Simulation summary

The (O_N–Va_B) defect complex in boron nitride (BN) in F-43m (charge 0, spin 1, about C3v symmetry, nucleus: B with 4 N at 1.56 Å, 2.89 Å from the atom with the most spin, mean of 3 alike) was studied in HSE06 (remark: in a test radical the isotropic part was over 25% off the all-electron value), where its principal ¹¹B hyperfine value (smallest in size) equals -0.27 MHz, its principal ¹¹B hyperfine value (middle in size) equals -1.32 MHz, its principal ¹¹B hyperfine value (largest in size) equals -1.52 MHz and its core-polarization part of the isotropic ¹¹B hyperfine coupling equals 0.11 MHz.